Simulation summary

compound; system; functional; remark; result
clean Cu(111) surface after uptake of 13.7 S atoms/nm²; reaction S(g) → S(surface), in-plane supercell area: 0.66 nm2; r²SCAN+rVV10; "this method missed its lab check; a rebuilt layer, which a real surface needn't reach"; average ΔE of reaction over the coverage range from zero to the present coverage -4.06 eV
rearranged form of α-cristobalite SiO2(101) with NH2, after replacing 1.2 NH2 per nm² by Cl; reaction NH2(surface) + HCl(g) → Cl(surface) + NH3(g), in-plane supercell area: 1.63 nm2; HSE06//r²SCAN+rVV10; "not checked against measurements; the surface is metastable, as it has a lower form"; "average ΔE of reaction over the coverage range from zero to the present coverage -0.31 eV; avg. reaction energy, initial coverage 0.6 nm⁻², final coverage as stated -0.36 eV"
reconstructed clean β-Si3N4(0001) surface after replacement of 4.0 N atoms per nm² with 3 Cl each; reaction N(surface) + 3 HCl(g) → 3 Cl(surface) + NH3(g), in-plane supercell area: 1.50 nm2; (RPA+rSE)@PBEsol//r²SCAN+rVV10; "not checked against measurements; a rebuilt layer, which a real surface needn't reach; its edge-sharing tetrahedra may be unusually reactive"; average ΔE of reaction over the coverage range from zero to the present coverage -3.61 eV
initially bare Al(100), after adsorbing 9.4 F per nm²; reaction HF(g) → F(surface) + 1/2 H2(g), 1.27 nm² cell; rev-vdW-DF2//r²SCAN+rVV10; "r2SCAN+rVV10 missed its lab check; a rebuilt layer, which a real surface needn't reach"; average ΔE of reaction over the coverage range from zero to the present coverage -1.82 eV
AlN(10-10), with one F on each top Al and one H on each top N, after replacing 6.5 N per nm² by 3 F each; reaction N(surface) + 3 HF(g) → 3 F(surface) + NH3(g), in-plane supercell area: 0.93 nm2; HSE06//r²SCAN+rVV10; "not checked against measurements; a rebuilt layer, which a real surface needn't reach"; "average ΔE of reaction over the coverage range from zero to the present coverage -2.98 eV; avg. reaction energy, initial coverage 4.3 nm⁻², final coverage as stated -3.85 eV"
silicon (100) surface, initially bare with p(2×2) buckled dimers, after adsorption of 3.4 × 10¹⁴ HBr molecules/cm²; reaction HBr(g) → HBr(surface, split or whole), in-plane supercell area: 1.18 nm2; RPBE//r²SCAN+rVV10; r2SCAN+rVV10 missed its lab check on metals; "average ΔE of reaction over the coverage range from zero to the present coverage -2.44 eV; avg. reaction energy, initial coverage 1.7 nm⁻², final coverage as stated -2.48 eV"
amorphous HfO2 with 6.7 OH per nm², after replacing 6.7 OH per nm² by F; reaction OH(surface) + HF(g) → F(surface) + H2O(g), 1.20 nm² cell; (RPA+rSE)@PBEsol//r²SCAN+rVV10; "not checked against measurements; a rebuilt layer, which a real surface needn't reach; one patch of a glass that a learned potential made; rSE may overbind here"; average ΔE of reaction over the coverage range from zero to the present coverage -0.39 eV
clean Ru(10-10) surface after uptake of 26.2 O atoms/nm²; reaction H2O(g) → O(surface) + H2(g), in-plane supercell area: 0.92 nm2; rev-vdW-DF2//r²SCAN+rVV10; "r2SCAN+rVV10 missed its lab check; a rebuilt layer, which a real surface needn't reach; r2SCAN+rVV10's magnetism here may be an artefact"; average ΔE of reaction over the coverage range from zero to the present coverage 0.63 eV
initially bare (110) surface of rutile TiO2 after exchanging 5.2 oxygen atoms per square nanometer for 2 bromine atoms apiece; reaction O(surface) + 2 HBr(g) → 2 Br(surface) + H2O(g), in-plane supercell area: 1.15 nm2; rev-vdW-DF2//r²SCAN+rVV10; "not checked against measurements; a rebuilt layer, which a real surface needn't reach; sensitive to the slab's thickness"; "average ΔE of reaction over the coverage range from zero to the present coverage -0.42 eV; avg. reaction energy, initial coverage 3.5 nm⁻², final coverage as stated 0.19 eV"
clean Mo(110) surface after uptake of 4.8 H atoms/nm²; reaction 1/2 H2(g) → H(surface), in-plane supercell area: 0.84 nm2; rev-vdW-DF2//r²SCAN+rVV10; r2SCAN+rVV10 missed its lab check; "average ΔE of reaction over the coverage range from zero to the present coverage -0.72 eV; avg. reaction energy, initial coverage 3.6 nm⁻², final coverage as stated -0.72 eV"
rearranged form of bare C54-TiSi2(001), after adsorbing 7.7 H per nm²; reaction H(g) → H(surface), 1.57 nm² cell; r²SCAN+rVV10; "not checked against measurements; a rebuilt layer, which a real surface needn't reach"; average ΔE of reaction over the coverage range from zero to the present coverage -2.52 eV
surface obtained from the bare (111) face of bixbyite-structured In2O3 by exchanging 3.4 O per nm² for 2 Cl apiece; reaction O(surface) + 2 HCl(g) → 2 Cl(surface) + H2O(g), in-plane supercell area: 1.78 nm2; rev-vdW-DF2//r²SCAN+rVV10; "not checked against measurements; a rebuilt layer, which a real surface needn't reach"; "average ΔE of reaction over the coverage range from zero to the present coverage -2.06 eV; avg. reaction energy, initial coverage 1.7 nm⁻², final coverage as stated -1.40 eV"